Computed values

crystal, system, theory, remark, result
bare TiN(100), "reaction [C4H9S]* + Ru(acac)2(CO)2 → [C4H9S]Ru(acac)2(CO)* + CO (Ru(acac)2(CO)2 = bis(acetylacetonato)dicarbonylruthenium) at a full inhibitor layer of butanethiol (bound by BuSH → C4H9S* + ½ H2; 5.6 per nm²), less one molecule per cell,, 1.78 nm² cell, gas at 10 Pa", transition-state theory on r²SCAN+rVV10, "not checked against measurements; a higher saddle may lie on the way; a structure isn't fully relaxed; from a constrained structure, not a true saddle; its electronic state is in doubt; the products lie above the transition state; the reference layer relaxed to a lower form; with estimated vibrations", "log10 of the site-normalized net reaction rate in s⁻¹ at 150 °C, with competing channels neglected -39.4; log10 of the site-normalized net reaction rate in s⁻¹ at 250 °C, with competing channels neglected -32.1; log10 of the site-normalized net reaction rate in s⁻¹ at 350 °C, with competing channels neglected -27.1"
bare (100) face of copper, "reaction MoCl5 → MoCl5* (between the inhibitors) at a full inhibitor layer of butanethiol (bound by BuSH → C4H9S* + ½ H2; 5.9 per nm²), less one molecule per cell,, 1.01 nm² cell, gas at 10 Pa", transition-state theory on r²SCAN+rVV10, "not checked against measurements; from a constrained structure, not a true saddle; the adsorbed precursor is ionized, so this holds only at about one per cell; the inhibitors move aside, over an unknown barrier; the product can fall back, so it assumes a further step that takes 1 s; the reference layer relaxed to a lower form; the top may be a constrained point on the way into the layer; with estimated vibrations", "log10 of the site-normalized net reaction rate in s⁻¹ at 250 °C, with competing channels neglected 4.1; log10 of the site-normalized net reaction rate in s⁻¹ at 400 °C, with competing channels neglected 4.1; log10 of the site-normalized net reaction rate in s⁻¹ at 550 °C, with competing channels neglected 3.0"
bare (0001) face of ruthenium, "reaction [C4H9S]* + HfCpCl3 → Cl* + [C4H9S]Hf(C5H5)Cl2 (HfCpCl3 = trichloro(cyclopentadienyl)hafnium) at a full inhibitor layer of butanethiol (bound by BuSH → C4H9S* + ½ H2; 5.7 per nm²), less one molecule per cell,, 1.57 nm² cell, gas at 10 Pa", transition-state theory on r²SCAN+rVV10, "not checked against measurements; from a constrained structure, not a true saddle; with estimated vibrations", "log10 of the site-normalized net reaction rate in s⁻¹ at 150 °C, with competing channels neglected -13.9; log10 of the site-normalized net reaction rate in s⁻¹ at 250 °C, with competing channels neglected -11.6; log10 of the site-normalized net reaction rate in s⁻¹ at 350 °C, with competing channels neglected -10.1"
a-SiO₂ with a surface OH coverage of 4.1 per nm², "reaction O-H* + HfCl4 → O-HfCl3* + HCl at a full inhibitor layer of octylphosphonic acid (bound by OctPO3H2 + OH* → PC8H18O3* + H2O; 4.1 per nm²), less one molecule per cell,, 1.45 nm² cell, gas at 10 Pa", transition-state theory on optB88-vdW//r²SCAN+rVV10, "not checked against measurements; from a constrained structure, not a true saddle; one patch of a glass that a learned potential made; the reference layer relaxed to a lower form; the slab has a lower form; the top may be a constrained point on the way into the layer; with estimated vibrations", "log10 of the site-normalized net reaction rate in s⁻¹ at 150 °C, with competing channels neglected 1.6; log10 of the site-normalized net reaction rate in s⁻¹ at 250 °C, with competing channels neglected 1.1; log10 of the site-normalized net reaction rate in s⁻¹ at 350 °C, with competing channels neglected 0.9"
a-HfO₂ with a surface OH coverage of 6.7 per nm², "reaction O-H* + SiCl4 → O-SiCl3* + HCl, 1.19 nm² cell, gas at 10 Pa", transition-state theory on ωB97M-V//r²SCAN+rVV10, "r2SCAN+rVV10 missed its lab check on sticking probabilities; a lower path may exist; an adduct forms first, over the path's highest saddle; one patch of a glass that a learned potential made; the saddle may be that of another motion", "log10 of the site-normalized net reaction rate in s⁻¹ at 150 °C, with competing channels neglected 1.9; log10 of the site-normalized net reaction rate in s⁻¹ at 250 °C, with competing channels neglected 1.6; log10 of the site-normalized net reaction rate in s⁻¹ at 350 °C, with competing channels neglected 1.5; log10 of the site-normalized net reaction rate in s⁻¹ at 450 °C, with competing channels neglected 1.4"
bare W(110), "reaction C11H26NSi* + H2O → C11H27NOSi + H* at a full inhibitor layer of (dimethylamino)dimethyl(octyl)silane (bound by SiMe2(nOct)(NMe2) → SiC11H26N* + CH3*; 1.3 per nm²), 1.48 nm² cell, gas at 10 Pa", transition-state theory on optB88-vdW//r²SCAN+rVV10, r2SCAN+rVV10 missed its lab check on layers' densities and losses; crowded by its periodic images; the adsorbed and transition states count from slightly different forms of the surface; the loss may only thin the layer; the reference surface relaxed to a lower form, "log10 of the site-normalized net reaction rate in s⁻¹ at 150 °C, with competing channels neglected -11.8; log10 of the site-normalized net reaction rate in s⁻¹ at 250 °C, with competing channels neglected -9.3; log10 of the site-normalized net reaction rate in s⁻¹ at 350 °C, with competing channels neglected -7.6; log10 of the site-normalized net reaction rate in s⁻¹ at 450 °C, with competing channels neglected -6.4"
bare C54-TiSi2(001), "reaction C4H9S* → C4H9* + S* at a full inhibitor layer of butanethiol (bound by BuSH → C4H9S* + H*; 5.1 per nm²), 1.57 nm² cell", transition-state theory on rev-vdW-DF2//r²SCAN+rVV10, "r2SCAN+rVV10 missed its lab check on layers' densities and losses; the loss may only thin the layer; the product can fall back, so it assumes a further step that takes 1 s; the products may lie far above their lowest places; the slab has a lower form; with estimated vibrations", "log10 of the site-normalized net reaction rate in s⁻¹ at 150 °C, with competing channels neglected -5.4; log10 of the site-normalized net reaction rate in s⁻¹ at 250 °C, with competing channels neglected -4.3; log10 of the site-normalized net reaction rate in s⁻¹ at 350 °C, with competing channels neglected -3.6; log10 of the site-normalized net reaction rate in s⁻¹ at 450 °C, with competing channels neglected -3.1"
"Si0.5Ge0.5(100), with OH on each dimer's Si and H on its Ge, on alternate sides of the row", "reaction MoCl5 → MoCl4* + Cl* (opening one of the surface's Si-Ge bonds), 1.22 nm² cell, gas at 10 Pa", transition-state theory on optB88-vdW//r²SCAN+rVV10, "r2SCAN+rVV10 missed its lab check on sticking probabilities; one random arrangement of the alloy; the product can fall back, so it assumes a further step that takes 1 s; with estimated vibrations", "log10 of the site-normalized net reaction rate in s⁻¹ at 150 °C, with competing channels neglected -0.4; log10 of the site-normalized net reaction rate in s⁻¹ at 250 °C, with competing channels neglected 2.0; log10 of the site-normalized net reaction rate in s⁻¹ at 350 °C, with competing channels neglected 2.1; log10 of the site-normalized net reaction rate in s⁻¹ at 450 °C, with competing channels neglected 0.0"
"Mo(110)-(2×1)-O (0.5 ML, threefold hollow sites)", "reaction MoO2Cl2 → MoO2Cl* + Cl* at a full inhibitor layer of butanethiol (bound by BuSH → C4H9S* + ½ H2; 5.0 per nm²), 1.82 nm² cell, gas at 10 Pa", transition-state theory on optB88-vdW//r²SCAN+rVV10, "not checked against measurements; from a constrained structure, not a true saddle; the inhibitors move aside, over an unknown barrier; the product can fall back, so it assumes a further step that takes 1 s; the top may be a constrained point on the way into the layer; with estimated vibrations", "log10 of the site-normalized net reaction rate in s⁻¹ at 250 °C, with competing channels neglected -16.5; log10 of the site-normalized net reaction rate in s⁻¹ at 400 °C, with competing channels neglected -16.1; log10 of the site-normalized net reaction rate in s⁻¹ at 550 °C, with competing channels neglected -15.8"
β-Si₃N₄(0001) terminated with 6.0 Cl/nm² and 6.0 NH/nm², "reaction Cl* + MoF6 → F* + MoF5Cl, 1.50 nm² cell, gas at 10 Pa", transition-state theory on HSE06-D3(BJ)//r²SCAN+rVV10, r2SCAN+rVV10 missed its lab check on sticking probabilities; with estimated vibrations, "log10 of the site-normalized net reaction rate in s⁻¹ at 150 °C, with competing channels neglected -20.3; log10 of the site-normalized net reaction rate in s⁻¹ at 250 °C, with competing channels neglected -16.5; log10 of the site-normalized net reaction rate in s⁻¹ at 350 °C, with competing channels neglected -13.9; log10 of the site-normalized net reaction rate in s⁻¹ at 450 °C, with competing channels neglected -12.0"
Si(100)-(2×1):Cl with one Cl per dimer atom, "reaction Cl* + HfCp(NMe2)3 → NMe2* + Hf(C5H5)Cl(NMe2)2 (HfCp(NMe2)3 = (cyclopentadienyl)tris(dimethylamido)hafnium), 1.18 nm² cell, gas at 10 Pa", transition-state theory on rev-vdW-DF2//r²SCAN+rVV10, this method missed its lab check on sticking probabilities; a lower path may exist; an electron probably moves on adsorption, "log10 of the site-normalized net reaction rate in s⁻¹ at 150 °C, with competing channels neglected -13.6; log10 of the site-normalized net reaction rate in s⁻¹ at 250 °C, with competing channels neglected -11.7; log10 of the site-normalized net reaction rate in s⁻¹ at 350 °C, with competing channels neglected -10.5; log10 of the site-normalized net reaction rate in s⁻¹ at 450 °C, with competing channels neglected -9.8"
"monoclinic ZrO₂(1̄11), hydroxylated (4.5 bridging OH per nm²)", "reaction Zr(NMe2)4 → Zr(NMe2)3* + NMe2* (Zr(NMe2)4 = tetrakis(dimethylamido)zirconium) at a full inhibitor layer of butanethiol (bound by BuSH + OH* → C4H9S* + H2O; 3.0 per nm²), less one molecule per cell,, 1.33 nm² cell, gas at 10 Pa", transition-state theory on HSE06-D3(BJ)//r²SCAN+rVV10, "not checked against measurements; a lower path may exist; from a constrained structure, not a true saddle; in the adsorbed product the ligand only bridges to the surface; the product can fall back, so it assumes a further step that takes 1 s; the rate leaves out the wait in a deeper state, so may be far too fast; the top may be a constrained point on the way into the layer; the top of the way in, as none of the reaction's own was located; with estimated vibrations", "log10 of the site-normalized net reaction rate in s⁻¹ at 150 °C, with competing channels neglected 2.8; log10 of the site-normalized net reaction rate in s⁻¹ at 250 °C, with competing channels neglected -1.7; log10 of the site-normalized net reaction rate in s⁻¹ at 350 °C, with competing channels neglected -4.8"